AlMgSiN$_3$ (No. 9) by GGA-PBE → bulk modulus B 179 GPa